* ZrTiSiGe (No. 47), [001] axis strained by +3%, remaining dimensions unchanged: DFT (PBEsol) density of states within about 0.2 eV of the Fermi level 0.547 states/eV per atom, mean Fermi velocity 3.603 10⁵ m/s, energy relative to the unstrained cell 4.762 meV/atom, uniaxial stress, positive in tension 3.516 GPa
* B1 PbS: AM05 theoretical smallest direct gap 0.292 eV; vs experiment: smallest direct gap 0.41 eV (rocksalt, 300 K, direct)
* Ni3Cu3InBi (No. 6), ε_biax = +1% in the (001) plane, all other strains zero: DFT (PBEsol) theoretical band gap 0.0 eV
* Ga2TeSe (No. 160), biaxial ε_∥ = -1%, (0001) plane: SevenNet-0+D3(BJ) (machine-learned potential) lowest optical phonon at the zone centre (negative if imaginary) 39.51 cm⁻¹